Simulation summary

[r2SCAN on HSE06 geometries] theta-Al2O3 (C2/m, #12), Hf_Al–Hf_Al pair, charge +1, spin 1/2, on the Al site with 6 O at a mean 1.93 Å and the Al site with 6 O at a mean 1.93 Å, about Cs symmetry, nucleus: Al with 4 O at 1.74 to 1.78 Å, 3.28 Å from the atom with the most spin, mean of 2 alike (remark: the isotropic part lacks core polarization): isotropic ²⁷Al hyperfine coupling a = 7.71 MHz, axial ²⁷Al hyperfine coupling b (A∥ = a + 2b) = 0.71 MHz
[PBEsol on HSE06 geometries] AlN, Si_Al–S_N pair, charge +1, spin 1/2, about Cs symmetry, nucleus: Al with 4 N at 1.88 to 1.94 Å, 2.65 Å from the atom with the most spin, mean of 2 alike (remark: the isotropic part lacks core polarization): isotropic ²⁷Al hyperfine coupling a = -3.65 MHz, axial ²⁷Al hyperfine coupling b (A∥ = a + 2b) = 5.25 MHz